First-principles data

Within PBE, Sc2BN3 [C2/m] is found to have a crystallographic density Dx of 3.708 g/cc, a mean distance to the closest neighbouring atom of 1.772 Å, a lattice constant a of 16.61 Å, a b lattice parameter of 2.928 Å, a lattice constant c of 5.574 Å and an angle between the a and c axes of the conventional cell of 109.4 °.

B2 RuAl [Pm-3m] was studied in PBEsol, where its formation energy per atom equals -0.6 eV atom⁻¹. In the lab, RuAl (Pm-3m) shows a formation enthalpy of -120 kJ/mol, or -0.64 eV/atom.